DFT results

At the HSE06 with spin-orbit coupling where it matters, averaged at 300 K, over all directions level, Cd2HgSe2Te (Cmc21) shows a HSE06 mean hole effective mass mh* of 0.71 m0. According to r²SCAN, BiScTe3 (R3m) has a splitting between the spin-up and spin-down conduction band minima of 0.00 eV, an energy of the next band above the CBM at the same k-point, relative to the CBM of 0.70 eV, a smallest energy separation to the next band among states near the valence band maximum of 0.45 eV, a mh* along the lightest direction of 0.27 m0, a largest principal effective mass of holes of 0.31 m0 and a splitting between the spin-up and spin-down valence band maxima of 0.00 eV. At the r²SCAN level, Ga7AlSb8 (F-43m) shows a formation energy from the elements of -0.24 eV atom⁻¹. At the HSE level, Al2BiS4 (P4/nnc) shows a theoretical energy band gap of 3.38 eV. At the HSE level, H3ILiN (Cmc21) shows a theoretical energy band gap of 5.24 eV. According to r²SCAN, Mo2RhB2 (Pnnm) has a net spin moment of 0.00 μB per atom. According to r2SCAN+rVV10, a neutral missing Cd atom in CdMg2Se3 (Cc) (Cd-rich regime) has an E_f of 4.35 eV. According to r²SCAN, SrZn2As2 (Pnma) has a mean atomic volume of 22.0 Å³ per atom.